DFT results

cubic NbW₂Ta (F-43m) / PET-OMAD-S (machine-learned potential) / volume 16.5 Å^3/atom